formula & symmetry & theory & net magnetic moment [μB per atom] \\
\hline
YbMgSi & Pnma & DFT (r2SCAN) & 0.00 \\
triclinic V$_2$(BF$_4$)F$_6$ & P1 & r²SCAN+U+rVV10 & 0.00 \\
monoclinic Ca$_2$WO$_5$ & P2$_1$/c & DFT (r2SCAN) & 0.00 \\
tetragonal Mg$_2$ZnF$_6$ & P4$_2$/mnm & DFT (r2SCAN) & 0.00 \\